First-principles data

OsAsSe (P2_1/c), neutral Se vacancy (V_{Se}), Se-rich; DFT-r2SCAN; defect formation energy: 4.17 eV
tsumoite (BiTe); r²SCAN+D4; shear modulus: 18 GPa; Young's modulus: 44 GPa